Calculated properties

* dehydrated amorphous SiO2 surface exposing strained silicon atoms and bearing 1.4 free OH groups per square nanometer, surface Si atom (bonded to 4 O, and to O of the adsorbate; 1.5 Å below the adsorbate-free surface's top heavy atom) beside intact adsorbed butanal, surface concentration Γ = 0.69 nm⁻²: r2SCAN on r2SCAN+rVV10 geometries (remark: one small patch, and a learned potential made the glass; the surface is metastable, as it has a lower form; at best metastable, as a reacted form is lower) Bader charge of Si (ground state) 3.23 e, Bader charge of Si (with the core hole, counting its charge) 3.35 e